First-principles data

Formula  Symmetry  Functional  Occupation n_3d per Cr atom  VBM-referenced center of mass of the occupied Cr 3d partial DOS [eV]  Occupation n_2p per O atom  VBM-referenced center of mass of the occupied O 2p partial DOS [eV]
CrO3  C2/c  r2SCAN+rVV10  3.9  -3.52  4.5  -2.15